[Boltzmann equation in r²SCAN, with Mg's mass set to 65.4] VMg₂N₃ (Cmc2₁, No. 36), temperature: 300, grain: 20, mass of: Mg, mass: 65.4: direction-averaged κ_L (20 nm grains, 300 K, r²SCAN phonon BTE, one element's mass changed) = 5.15 W/mK
[r²SCAN] Be₂PtLi (F4̄3m, No. 216): formation enthalpy = -0.35 eV atom⁻¹
[PBEsol, quasi-harmonic to first order] shandite (Pb₂Ni₃S₂): average linear thermal expansion coefficient at 300 K (PBEsol) = 17.9 10⁻⁶/K, average α_L (PBEsol, 300–1000 K) = 18.2 10⁻⁶/K, Grüneisen γ (PBEsol, 300 K) = 1.72, (∂P/∂T)_V at 300 K from PBEsol = 3.88 MPa/K
[HSE] CdI2-type MgI₂: theoretical smallest direct gap = 4.69 eV